Calculated properties

amorphous In-Ga-Zn oxide (In:Ga:Zn = 2:3:1), O atom (of a hydroxyl; neighbours Zn at 1.96 Å (which has 4 O), Zn at 2.13 Å (5 O); H at 0.970 Å; 0.97 Å from the defect) at interstitial H (charge -1; as a hydroxyl; nearest metals Zn at 2.3 Å, Zn at 2.4 Å, Ga at 2.5 Å, Ga at 2.6 Å and Zn at 2.7 Å) / DFT-r2SCAN (remark: such values missed their lab check; a learned potential made the glass; metals trap two of the electrons, and in HSE06 such forms are almost never as stable as charge +1) / quadrupole coupling C_Q of ¹⁷O: -5.24 MHz / field-gradient asymmetry η: 0.74
amorphous In-Ga-Zn oxide (In:Ga:Zn = 1:1:2), O atom (bonded to 1 Ga and 2 Zn; 3.29 Å from the defect) at an O vacancy (charge 0; the missing O was bonded to 1 Ga and 2 Zn; nearest metals Zn at 1.6 Å, Ga at 1.6 Å, Zn at 2.1 Å, Zn at 3.3 Å and Ga at 3.3 Å) / LAK on r2SCAN geometries (remark: such values missed their lab check; a learned potential made the glass; includes a lasting rearrangement of the glass) / quadrupole coupling C_Q of ¹⁷O: 4.45 MHz
non-crystalline In–Ga–Zn oxide with [In]:[Ga]:[Zn] = 2:1:2, O atom (bonded to 1 In, 1 Ga and 1 Zn at 1.83 to 2.16 Å), defect-free, quenched sample 6 / r2SCAN with semicore states (remark: such values missed their lab check; a learned potential made the glass) / quadrupole coupling C_Q of ¹⁷O: 4.94 MHz
a-InZnO (In:Zn = 1:2), O atom (bonded to 2 In and 2 Zn; 3.81 Å from the defect) at interstitial H (charge -1; as H on metal; nearest metals Zn at 1.6 Å, Zn at 1.8 Å, Zn at 2.5 Å, In at 2.9 Å and Zn at 3.3 Å) / DFT-r2SCAN (remark: such values missed their lab check; a learned potential made the glass; usually not the lowest form at this charge) / quadrupole coupling C_Q of ¹⁷O: 2.07 MHz / field-gradient asymmetry η: 0.42